Computed values

DFT-HSE06 predicts that Mg3(PO4)2·8H2O [C2/m, no. 12] has a calculated layer band gap of 6.41 eV. DFT-r2SCAN predicts that a dilute Ba impurity in Mn-Ga compound MnGa4 [Im-3m, no. 229] (remark: it replaces Mn) has a heat of solution at saturation of 4.09 eV and a change of volume of 34.2 Å³ per solute atom. DFT-HSE06 predicts that a (01-120)-oriented surface of CdGa4Sb4S [R3m, no. 160] (terminated by Ga4Sb4 over CdS, from the bulk band edges) has an electron affinity of 4.06 eV. DFT-r2SCAN predicts that the (110) surface of TiW7 [Im-3m] (ending in TiW3 over 4 W) has a work function of 4.75 eV. DFT-r2SCAN predicts that a (110)-oriented surface of V-Pd compound VPd2 [Immm, no. 71] (terminated by VPd2 over VPd2) has a surface energy of 1.78 J/m2. DFT-r2SCAN gives a (100)-oriented surface of strontium zinc oxide (Sr2ZnO3) [Pnma, no. 62] (terminated by Sr over O, from the bulk band edges) an ionization energy of 4.21 eV. DFT-r2SCAN predicts that a substitutionally disordered alloy of NbxV1−xAl3 (x = 0.75) [I4/mmm, no. 139] has a mixing energy of 6.1 meV/atom, an interaction parameter of 0.129 eV per shared site, a density of 4.39 g/cm³ and a volume above Vegard's law of 0.2 %. DFT-r2SCAN gives a (100)-oriented surface of yttrium copper oxide (YCu7O12) [Im-3, no. 204] (terminated by half a layer of Cu over 2 O) a moment within spheres of topmost atoms (Cu) of 0.23 μB. r2SCAN+rVV10 predicts that a (0001)-oriented surface of Sr-Bi compound Sr5Bi3 [P6_3/mcm, no. 193] (terminated by Sr3Bi3 over 2 Sr) has a work function of 3.11 eV. r2SCAN with HSE06 band edges predicts that a missing N atom in cubic boron nitride (remark: further charges may be stable) has an emission width at 300 K (hole capture at charge -3) of 0.58 eV. DFT-r2SCAN gives a (011)-oriented surface of molybdenum cobalt boride (MoCo2B4) [Immm, no. 71] (terminated by half a layer of Mo over Co) a surface energy of 3.41 J/m2. DFT-r2SCAN gives a (11-1)-oriented surface of Cu2HgSiTeS3 [Cm, no. 8] (terminated by half a layer of Hg over S, from the bulk band edges) an ionization energy of 4.82 eV. DFT-r2SCAN predicts that a (111)-oriented surface of Ir-Ga compound IrGa3 [P4_2/mnm, no. 136] (terminated by Ga over half a layer of Ga and 2 Ga, from the bulk band edges) has an ionization energy of 4.48 eV. r2SCAN with HSE06 band edges predicts that the H interstitial in ordered AlAs0.5P0.5 [P-4m2, no. 115] has a transition level above valence band (+1/-1) of 1.17 eV and a transition level below conduction band (+1/-1) of 0.75 eV. DD-RSH-CAM gives Mg on In's site in zinc-blende InAs [F-43m] a transition level above valence band (0/-1) of 0.02 eV and a transition level below conduction band (0/-1) of 0.45 eV. r2SCAN+rVV10 predicts that a (110)-oriented surface of AsTe [Fm-3m, no. 225] (terminated by AsTe over AsTe) has a work function of 4.50 eV. DFT-r2SCAN predicts that the (112) surface of TiGeO4 [I-4m2] (ending in 2 O over TiGe) has a surface energy of 1.07 J/m2. DFT-r2SCAN predicts that a (01-1)-oriented surface of SrBi2B4O10 [P-1, no. 2] (terminated by O over O and Bi) has a surface energy of 0.59 J/m2. DFT-r2SCAN predicts that a (001)-oriented surface of cobalt aluminum silicide (CoAl2Si2) [C2/m, no. 12] (terminated by Si over Al) has an outer atoms move out from slab middle (Si) of 0.06 Å. r2SCAN with HSE06 band edges predicts that Si on Cu's site in La3CuSiS7 [P63] (remark: further charges may be stable) has a transition level above valence band (+3/+2) of 0.96 eV, a transition level below conduction band (+3/+2) of 1.71 eV, a transition level above valence band (+2/+1) of 1.60 eV, a transition level below conduction band (+2/+1) of 1.07 eV, a transition level above valence band (+1/-1) of 2.45 eV and a transition level below conduction band (+1/-1) of 0.22 eV. DFT-r2SCAN predicts that the (210) surface of rock-salt ZnO [Fm-3m] (ending in half a plane of ZnO over ZnO) has an outer atoms move out from slab middle (Zn) of -0.08 Å and an outer atoms move out from slab middle (O) of 0.02 Å. DD-RSH-CAM gives La on Th's site in ThCl4 [I41/amd] (remark: further charges may be stable) a transition level above valence band (0/-1) of 1.38 eV and a transition level below conduction band (0/-1) of 5.39 eV. DFT-HSE06 gives a Li dopant on a Sr site in Sr2SnO4 (strontium orthostannate) [Cmce, no. 64] (remark: further charges may be stable) a transition level above valence band (+1/-1) of 0.83 eV and a transition level below conduction band (+1/-1) of 3.78 eV. r2SCAN with HSE06 band edges gives a missing Si atom in ordered CaGe0.5Si0.5N2 [I-4, no. 82] a unpaired electrons (charge +4) of 0.00, a unpaired electrons (charge +3) of 1, a unpaired electrons (charge +2) of 0.00, a unpaired electrons (charge +1) of 1, a unpaired electrons (charge 0) of 0.00 and a unpaired electrons (charge -1) of 1.